SnHfV₂S₈ (P2/m) was studied in rVV10, where its bulk modulus equals 42 GPa.
ordered Cs₀.₅K₀.₅Se₀.₅S₀.₅ (P3m1) was studied in GGA-PBEsol, where its bulk modulus equals 16 GPa.
Within PET-OMat-S (machine-learned potential), ordered In₀.₂Al₀.₈Sb₀.₈As₀.₂ (R3m) is found to have a bulk modulus of 48 GPa.
FeIrSi₂ (P4/mmm) was studied in HSE, where its bulk modulus equals 270 GPa.